{"compound": "HfCo4Ge2", "space_group": "P42/mnm", "method": "r²SCAN", "nearest-neighbour bond length d(Co–Ge) [Å]": 2.36, "nearest-neighbour bond length d(Hf–Ge) [Å]": 2.82}